DFT results

According to DFT (r2SCAN), Mn incorporated on the Cd sublattice in stannite Cu2CdGeSe4 (1 out of 4) has a total spin moment per cell of 5 μB and a maximum local spin moment of 4.430 μB.

According to vdW-DF2, a neutral P vacancy in As1 Fr2 P2 [Fmmm] (supercell of 30 atoms) has a total spin moment per cell of 1.01 μB and a maximum local spin moment of 0.184 μB.